Calculated properties

formula	symmetry	system	theory	remark	result
ordered Sn0.5Si0.5O2	No. 65	(010) biaxial strain, ε = +1.2%	rigid-ion Morse (force field)	-	total energy per atom referenced to zero strain 6.087 meV per atom; mean in-plane stress σ∥ (positive = tensile) 7.834 GPa
Mo2 S6 W1	No. 8	(001) biaxial strain, ε = +3%	PET-MAD-S 1.6+D3(BJ) (machine-learned potential)	-	total energy per atom referenced to zero strain 28.49 meV per atom; mean in-plane stress σ∥ (positive = tensile) 7.897 GPa
LiAuO	Fddd	-1.5% uniaxial strain along [100]	optB88-vdW	doubtful: it relaxed to a cell whose proportions differ from the given one's by over 8%	total energy per atom referenced to zero strain 0.788 meV per atom; uniaxial stress (tension positive) -1.191 GPa
Mn1 Re1 S4	No. 2	uniaxial [001] strain of -0.75%	PBE+D3(BJ)	-	total energy per atom referenced to zero strain 0.714 meV per atom; uniaxial stress (tension positive) -1.635 GPa
ordered Ge0.5Si0.5O2	No. 4	uniaxial [100] strain of +1.5%	SevenNet-l3i5 (machine-learned potential)	-	total energy per atom referenced to zero strain 0.565 meV per atom; uniaxial stress (tension positive) 0.783 GPa
Co1 Fe1 La2 O6	No. 2	uniaxial [100] strain of +3%	MACE-MPA-0 (machine-learned potential)	-	total energy per atom referenced to zero strain 4.961 meV per atom; uniaxial stress (tension positive) 4.142 GPa
Ge1 Si5	No. 12	biaxially strained by +3.6% in the (100) plane, cell otherwise fixed	GFN1-xTB (tight binding)	-	total energy per atom referenced to zero strain 29.57 meV per atom; mean in-plane stress σ∥ (positive = tensile) 5.162 GPa
Hf2 N7 Ti2 Zr3	No. 12	under uniaxial strain of -3% in the [001] direction, other dimensions fixed	SevenNet-0 (machine-learned potential)	-	total energy per atom referenced to zero strain 16.44 meV per atom; uniaxial stress (tension positive) -16.47 GPa
B2 N1 P1	No. 8	uniaxial [001] strain of -2.4%	GFN1-xTB (tight binding)	-	total energy per atom referenced to zero strain 6.679 meV per atom; uniaxial stress (tension positive) -8.697 GPa
ordered Cd0.5Hg0.5Te	No. 26	uniaxial [100] strain of +1.2%	DFT (PBEsol)	-	total energy per atom referenced to zero strain 0.500 meV per atom; uniaxial stress (tension positive) 0.435 GPa
Bi5 Sb1 Te9	-	freestanding sheet, both in-plane lattice constants changed by +1%	MACE-MPA-0 (machine-learned potential)	-	total energy per atom referenced to zero strain 1.370 meV per atom; mean in-plane stress (σxx + σyy)/2 (negative in compression) 0.635 N/m
ordered Sn0.5Ge0.5Se	-	freestanding sheet, both in-plane lattice constants changed by +3%	r²SCAN+rVV10	-	total energy per atom referenced to zero strain 10.86 meV per atom; mean in-plane stress (σxx + σyy)/2 (negative in compression) 2.436 N/m
N6 Nb1 Ta3 V2	No. 150	biaxially strained by +1.6% in the (0001) plane, cell otherwise fixed	DFT (PBE)	-	total energy per atom referenced to zero strain 11.77 meV per atom; mean in-plane stress σ∥ (positive = tensile) 10.57 GPa
C4 Fe3 Ru1	No. 146	(11-20) biaxial strain, ε = -1.5%	DFT-LDA	-	total energy per atom referenced to zero strain 5.952 meV per atom; mean in-plane stress σ∥ (positive = tensile) -7.618 GPa
Ni3 Pd1	No. 65	(100) biaxial strain, ε = -2.4%	MEAM (force field)	-	total energy per atom referenced to zero strain 15.20 meV per atom; mean in-plane stress σ∥ (positive = tensile) -8.465 GPa
ordered CdSe0.5Te0.5	No. 160	(0001) biaxial strain, ε = -3.6%	SevenNet-0 (machine-learned potential)	-	total energy per atom referenced to zero strain 14.21 meV per atom; mean in-plane stress σ∥ (positive = tensile) -2.026 GPa
B1 N1	No. 187	uniaxial [11-20] strain of -1.5%	DFT-LDA	-	total energy per atom referenced to zero strain 5.397 meV per atom; uniaxial stress (tension positive) -13.35 GPa
Cd2 S5 Se3 Zn6	No. 156	(11-20) biaxial strain, ε = +1.5%	MACE-MPA-0 (machine-learned potential)	-	total energy per atom referenced to zero strain 3.309 meV per atom; mean in-plane stress σ∥ (positive = tensile) 1.534 GPa
Fe4 N1	No. 221	under uniaxial strain of +1% in the [001] direction, other dimensions fixed	SevenNet-0 (machine-learned potential)	-	total energy per atom referenced to zero strain 1.784 meV per atom; uniaxial stress (tension positive) 5.655 GPa
Bi1 Sb3 Se6	-	freestanding sheet, both in-plane lattice constants changed by +2.25%	SevenNet-0 (machine-learned potential)	-	total energy per atom referenced to zero strain 4.160 meV per atom; mean in-plane stress (σxx + σyy)/2 (negative in compression) 0.907 N/m
Pt1 Si1 Ti1	No. 216	under uniaxial strain of +1% in the [001] direction, other dimensions fixed	RPBE	-	total energy per atom referenced to zero strain 1.157 meV per atom; uniaxial stress (tension positive) 2.110 GPa
Ge1 Si13	No. 160	uniaxial [1-100] strain of -1%	DFT (PBE)	-	total energy per atom referenced to zero strain 1.003 meV per atom; uniaxial stress (tension positive) -1.553 GPa
GaP	R-3m	-0.5% biaxial strain in the (11-20) plane	DFT (r2SCAN)	-	total energy per atom referenced to zero strain 0.613 meV per atom; mean in-plane stress σ∥ (positive = tensile) -0.974 GPa
3R-MoSe2	R3m	-3% biaxial strain in the (0001) plane	PBE+D3(BJ)	-	total energy per atom referenced to zero strain 26.11 meV per atom; mean in-plane stress σ∥ (positive = tensile) -7.276 GPa